Calculated properties

With HSEsol, we obtain for InAl2P2As (11-20) [P3m1] (film 4.0 angstroms in thickness) an electron affinity of 3.52 eV.